Sr5MgZn2 (I4/mcm) was studied in r²SCAN, where its shear elastic modulus equals 6.1 GPa, its elastic modulus equals 16.6 GPa, its Poisson ratio equals 0.36, its volumetric mass density equals 3.19 g/cc, its bulk modulus equals 18.9 GPa and its elastic anisotropy index Aᵁ equals 0.79. inverse Heusler Mn2CoSi was studied in r²SCAN, where its mean atoms-in-molecules (AIM) charge on Mn equals 0.25 e, its mean atoms-in-molecules (AIM) charge on Co equals -0.34 e and its mean atoms-in-molecules (AIM) charge on Si equals -0.16 e. Nb2Mn3Rh (P63/mmc) was studied in r²SCAN, where its d ln M/d ln V equals 1.38 and its bulk modulus equals 149 GPa. Within r2SCAN+rVV10, Ca4RhCuZn2 (P-6m2) is found to have a mean atomic volume of 27.6 Å^3/atom. Ni4ZnAl3 (P4/mmm) was studied in r²SCAN, where its Ni 3d contribution to N(EF) in states per eV per Ni atom equals 0.52, its Zn 3d contribution to N(EF) in states per eV per Zn atom equals 0.011 and its Al 3p contribution to N(EF) in states per eV per Al atom equals 0.25. Within r2SCAN+U, Mn5VO8 (C2/m) is found to have a net magnetization of 0.29 μ_B/atom. CdCr2SnO6 (R3) was studied in HSE, where its theoretical minimum direct band gap equals 3.89 eV and its theoretical band gap including spin-orbit coupling equals 3.60 eV. Within r2SCAN+rVV10, La4Sb2AsTe (P2/m) is found to have a K0 of 62 GPa.